{"formula": "InP (indium monophosphide)", "case": "C_P–Se_P, in the q = 0 charge state", "xc": "r²SCAN", "⟨q_Bader⟩ over 4 P atoms at 5.4 Å from the defect centre [e]": -0.83, "Bader partial charge q on one phosphorus atom lying 6.2 Å from the defect center [e]": -0.83, "Bader partial charge q on one phosphorus atom lying 6.3 Å from the defect center [e]": -0.82}
{"formula": "the gas-phase silylation Sn(CH3)4 + Si2H6 → Sn(SiH3)(CH3)3 + SiH3CH3", "xc": "ωB97X-D3(BJ)", "reaction entropy change ΔS at 298 K and a pressure of 1 bar [J/(mol K)]": 10.9, "ΣZPE(products) − ΣZPE(reactants) [kJ mol⁻¹]": 2.5}
{"formula": "WF6 adsorbed on β-Si3N4(10-10) with 4.5 NH2 and 4.5 NH per nm²", "case": "coverage 0.76 per nm², intact", "xc": "HSE06-D3//r2SCAN+rVV10", "remark": "not checked against measurements; a bond of the surface opens", "adsorption energy, defined as E(adsorbate/surface) − E(surface) − E(free adsorbate) [eV]": -1.24}
{"formula": "gaseous Co(SiH3)(CO)3", "case": "name: tricarbonyl(silyl)cobalt", "xc": "CCSD(T)//ωB97X-D3(BJ)", "remark": "not checked against measurements; a large triples correction; spin-contaminated", "first adiabatic ionization energy (cation relaxes to a rearranged structure) [eV]": 7.96}
{"formula": "α-cristobalite SiO2(101) with a single-silanol density of 4.9 nm⁻²", "case": "band of the O-H stretch of weakly hydrogen-bonded OH bonded to Si (the lower in wavenumber of 2 such; one mode per cell) at the reacting site before the step O-SiMe3* + AlMe3 → O-AlMe2* + SiMe4 (earlier: SiMe3(NMe2) binds at O-H and loses NMe2 as HNMe2), 1.6 nm² surface cell", "xc": "rev-vdW-DF2", "average length of the stretching bonds [Å]": 0.981}
{"formula": "crystalline BAs (F-43m) containing 3.12 Mg_B impurities per hundred B sites (1.1×10²¹ cm⁻³)", "case": "without spin-orbit coupling, periodic arrangement of neutral dopant atoms, undoped bulk r2SCAN cell dimensions", "xc": "TASK on r2SCAN geometries", "remark": "not checked against measurements", "penetration of the Fermi level into the valence band [eV]": 0.358, "depth of the Fermi level below the CBM [eV]": 1.768}
{"formula": "bare α-Al2O3(1-102)", "case": "ordered monolayer of the sulfonic acid C8H18O3S (R-SO3H → RSO3* + H*, R = octyl, H* on a surface anion), 4.11 molecules per nm², 1 per cell", "xc": "BEEF-vdW on rev-vdW-DF2 geometries", "remark": "this kind of calculation missed its lab check; such changes were mostly too negative", "coating-induced work function change Δφ from the vacuum level shift under flat-band conditions [eV]": -0.95}
{"formula": "Ge(110), with one H on each top Ge atom", "case": "etch step (*Ge)(*GeH)GeF2 → the surface without it + GeF2(g) (GeF2 leaving; once the site has reacted with 1 HF), 1.36 nm² cell", "xc": "r2SCAN+rVV10", "remark": "not checked against measurements", "ΔEr with products still adsorbed [eV]": 0.94}
{"formula": "bare GaN(10-10) slab", "case": "etch step ClF3(g) → ClF (on 1 N) + 2 F (each on 1 Ga) (ClF3 breaking its Cl-F bond), cell area 0.99 nm²", "xc": "r2SCAN+rVV10", "remark": "not checked against measurements; no saddle was found; the path was followed in a higher electronic state", "barrier height above the first point on the reaction path [eV]": 0.00}
{"formula": "(11-20) face of AlN, otherwise bare", "case": "reaction H2O(g) + H* → OH* + H2(g) (exchange with a surface group; the molecule's H atom bonds to the surface group's H atom, and the rest of the molecule stays on the surface) at a surface Al atom, cell area 1.07 nm²", "xc": "r2SCAN+rVV10", "change in outward dipole moment per cell from the pre-reaction to the post-reaction surface (any gaseous product removed) [e Å]": -0.09}
{"formula": "Ga atom dissolved interstitially in amorphous TiO2", "case": "q = +3, mean over supercells", "xc": "r²SCAN", "remark": "not checked against measurements; a learned potential made the glass; a lower path may be missing", "diffusion barrier for 10 Å of travel starting at the global-minimum site [eV]": 2.11}
{"formula": "CH3CH(CH3)OH* → CH3CH(CH2)OH* + H* on Rh(111) precovered with 3.0 CH2CHCH2/nm²", "case": "supercell area of 1.01 nm²", "xc": "RPBE//rev-vdW-DF2", "remark": "any barrier to entering the layer is left out", "saddle-point energy with respect to the gaseous reactant [eV]": 1.70}
{"formula": "(100) surface of Si0.5Ge0.5 in the 2×1 reconstruction with one F at each end of every dimer", "case": "etch step (*Si)GeF3 + HF(g) → *SiH + GeF4(g) (HF breaking the last Ge-Si back bond; once the site has reacted with 2 F2), at the Ge that starts bonded to F at 1.70, F at 1.76, F at 1.76, F at 2.27 and Si at 2.37 Å, whose 2.37 Å bond breaks, 1.22 nm² cell", "xc": "r2SCAN+rVV10", "remark": "may include the relief of strain in an etched pit; one random arrangement of the alloy; other bonds change too", "change in outward dipole moment per cell after the reaction step and removal of any gaseous product, relative to the surface before the step [e Å]": 0.20}
{"formula": "amorphous TeO2", "case": "reaction Te-O + HF → Te-F + H-O of one molecule with one Te-O bond, at one 1.84 Å bond picked for a low transition state and for a low product, with the attacked Te bonded to 3 O, and the leaving O to 1 Te", "xc": "PBE0-D3(BJ) on r2SCAN+rVV10 geometries", "remark": "the same calculation in r2SCAN+rVV10 missed its lab check on reaction energies; a learned potential made the glass; the molecule splits at another bond first; the attacked bond doesn't fully break", "ΔE_rxn (vs. free molecule + empty glass, negative = favourable) [eV]": -1.10}
{"formula": "intermediate species in the vapor-phase ligand exchange of WOF4 with Ga(CH3)3 producing WO(CH3)F3 and Ga(CH3)2F", "case": "singlet spin state, has both the bonds the reaction breaks and those it forms, lies off the path", "xc": "ωB97X-D3(BJ)", "r(Ga–F) for the bond made in the reaction [Å]": 2.15, "MBO of the Ga–F bond that forms in the reaction": 0.20}
{"formula": "Ti on Hf's site near the interface of monoclinic HfO2(001) on amorphous SiO2", "case": "depth 0.8 Å into m-HfO2 measured from interface 2, 7 O neighbours", "xc": "HISS", "remark": "one site in one model; the same calculation in HSE06 missed its lab check", "(0/-1) charge transition level above the VBM of monoclinic HfO2 [eV]": 4.81}
{"formula": "Pd_4 on unpassivated Si(100) p(2×2) (buckled-dimer reconstruction)", "case": "unreacted on the surface", "xc": "HSE06+D3(BJ)//r2SCAN+rVV10", "remark": "the same calculation in r2SCAN+rVV10 missed its lab check; an atom lies within the surface; rests on an intact structure that is metastable against reacting with the surface; the flat form isn't level", "E_upright/heaped − E_flat [eV]": 0.86}
{"formula": "4H-carborundum", "case": "Mg_Si–V_C, 4H polytype, charge -1, Cs symmetry, local vibrational mode: the 2nd highest of 3, mostly of atoms other than the defect's Mg, in a phonon gap", "xc": "HSE06 at r2SCAN's lattice", "remark": "its lab check passed, but had no case like this", "harmonic wavenumber ν̃ [cm-1]": 699}
{"formula": "SiCl3OCH(CH3)2(ads) → CH3CH(CH3)O(ads) + SiCl3(ads) on mixed-terminated (Si/Ti) Ti5Si3(0001)", "xc": "r2SCAN+rVV10//rev-vdW-DF2", "remark": "not checked against measurements; run without spin, with rev-vdW-DF2's change with spin added; the program warned about an electronic state", "energy change of the surface reaction, each species adsorbed on its own [eV]": -2.16}
{"formula": "a-InZnO (In:Zn = 1:2)", "case": "Zn atom (bonded to 4 O; 3.94 Å from the defect) at an O vacancy with one H 2.4 Å away (charge -1; as H on metal; the missing O was bonded to 2 In and 2 Zn; the metals nearest to the vacant site are In at 1.8 Å, Zn at 2.2 Å, In at 2.4 Å, Zn at 2.4 Å and Zn at 3.5 Å)", "xc": "r²SCAN", "remark": "such values missed their lab check; a learned potential made the glass; it may ionize in a larger cell; metals trap two of the electrons, and in HSE06 such forms are almost never as stable as charge +1", "electric quadrupole interaction constant C_Q(⁶⁷Zn) [MHz]": -11.4, "quadrupolar asymmetry parameter ηQ": 0.53}
{"formula": "GeSe2 (amorphous)", "case": "reaction Ge-Se + H2S → Ge-SH + H-Se of one molecule with one Ge-Se bond, 3 typical bonds, averaged", "xc": "r2SCAN on r2SCAN+rVV10 geometries", "remark": "the same calculation in r2SCAN+rVV10 missed its lab check on reaction energies; a learned potential made the glass; at some sites it includes a lasting rearrangement of the glass", "ΔE_rxn (vs. free molecule + empty glass, negative = favourable) [eV]": 0.82}
{"formula": "a-GaZnO (Ga:Zn = 5:1)", "case": "O atom (bonded to 2 Ga; to 3 Ga without the defect; 3.92 Å from the defect) at an O vacancy holding one H (charge -1; as H on metal; the missing O was bonded to 2 Ga and 2 Zn; nearest metals Zn at 1.6 Å, Ga at 1.8 Å, Ga at 2.1 Å, Zn at 2.2 Å and Ga at 3.2 Å)", "xc": "LAK on r2SCAN geometries", "remark": "such values missed their lab check; a learned potential made the glass; metals trap two of the electrons; the sign means little, as η is near 1", "¹⁷O quadrupolar coupling constant C_Q [MHz]": -5.16}
{"formula": "alpha-tin(II) oxide", "sg": "P4/nmm", "case": "In_Sn–In_Sn, charge 0, atom: O with 3 Sn at 2.18 to 2.20 Å and 1 In at 2.30 Å, 2.3 Å from the defect", "xc": "PBEsol ΔSCF on r2SCAN geometries", "remark": "such values missed their lab check; less sure, as charge may have moved towards the hole", "O 1s XPS chemical shift relative to the defect-free host [eV]": -0.11}
{"formula": "NiF2 (110)", "case": "reaction NiI2* → Ni vacancy + NiI2(g) at a top Ni atom (originally bonded to 5 F), 1.20 nm² supercell", "xc": "r2SCAN+rVV10", "remark": "not checked against measurements", "desorption energy of the etching product [eV]": 3.54}
{"formula": "β-gallia", "case": "point defect Cd_Ga, Ga site type: 6 × O at mean 2.00 Å, spin polarization 1 μB at q = 0 and 0 μB at q = -1", "xc": "HISS", "remark": "the host also self-traps holes; such values missed their lab check", "classical (Franck-Condon) emission energy for radiative hole capture at charge -1 [eV]": 0.44, "vertical absorption energy for exciting a valence band electron to the defect at charge 0 [eV]": 2.78}
{"formula": "monoclinic HfO2", "sg": "P21/c", "case": "Si on Hf's site next to W on Hf's site, net spin 1 μB at charge -1 and 2 μB at charge -2, in a metastable form at charge -2", "xc": "HISS + one-dimensional multiphonon theory with HSE06 coupling", "remark": "may be a broken-symmetry spin state; such values missed their lab check badly, and real capture can be far faster", "electron capture cross-section σn at room temperature via direct multiphonon emission, defect charge q = -1 before capture [cm²]": 5.2e-17}
{"formula": "a-InGaZnO (In:Ga:Zn = 1:4:1)", "case": "Zn atom (bonded to 4 O; 2.98 Å from the defect) at an O vacancy (charge +2; the missing O was bonded to 3 Ga; nearest metals Ga at 2.3 Å, Ga at 2.3 Å, Ga at 2.9 Å, Zn at 3.0 Å and Ga at 3.0 Å)", "xc": "HSE06 on r2SCAN geometries", "remark": "such values missed their lab check; a learned potential made the glass; includes a lasting rearrangement of the glass; the sign means little, as η is near 1", "electric quadrupole interaction constant C_Q(⁶⁷Zn) [MHz]": -10.4}
{"formula": "Zr substituting for Al at the (211) twin boundary in θ-CuAl2", "case": "substituting for Al 3.3 Å from the boundary plane, one solute atom per 0.74 nm²", "xc": "r²SCAN", "remark": "not checked against measurements", "impurity segregation energy with respect to a substitutional lattice site in bulk CuAl2 (negative if bound) [eV]": 0.06}
{"formula": "HfS2 (hafnium(IV) sulfide)", "sg": "P-3m1", "case": "1T phase, slip plane (0001), shear direction [-1100], remaining stresses relaxed to zero", "xc": "r2SCAN+rVV10", "remark": "the indices depend on the axes' setting, which may be turned 180° about c from the usual one", "min. Hf-S distance at max. stress (neighbors defined at zero strain) [Å]": 2.54, "length of the longest original Hf–S bond at the stress maximum [Å]": 2.54}
{"formula": "bare monoclinic-phase ZrO2 (-111) substrate", "case": "surface Zr atom (bonded to 6 O, and to N of the adsorbate; 0.8 Å below the adsorbate-free surface's top heavy atom; one of 2 alike) beside intact adsorbed SiH2(NHtBu)2, surface coverage 0.75 nm⁻²", "xc": "PBEsol ΔSCF on r2SCAN+rVV10 geometries", "remark": "its lab check passed, but had no case like this; its calibration, in a metal, may not carry over; less sure for a transition metal in a compound", "binding energy Eb of the zirconium 3d5/2 level with respect to the vacuum level of the surface without adsorbates (calibrated to one measured line) [eV]": 186.35}
{"formula": "a-InGaZnO (In:Ga:Zn = 4:1:1)", "case": "Zn atom (bonded to 4 O; 2.66 Å from the defect) at interstitial H (charge -1; as H on metal; nearest metals Ga at 1.6 Å, Zn at 1.8 Å, In at 2.5 Å, Zn at 2.7 Å and Ga at 3.1 Å)", "xc": "HSE06 on r2SCAN geometries", "remark": "such values missed their lab check; a learned potential made the glass; usually not the lowest form at this charge; includes a lasting rearrangement of the glass", "electric quadrupole interaction constant C_Q(⁶⁷Zn) [MHz]": -21.1}
{"formula": "the first intermediate in the aqueous cleavage of the Si-P bond of SiH2(OH)-PH2 (a cluster model of phosphorus-doped silicon) by water (helped by NH3)", "case": "3 further explicit waters, etchant at 1 mol/L, associative path; at this point: adduct", "xc": "ωB97M-V/SMD//B3LYP-D4", "WBI of the Si–P bond to the leaving group": 0.70, "IAO charge on the central Si atom [e]": 1.12, "q_IAO(leaving P) [e]": -0.38}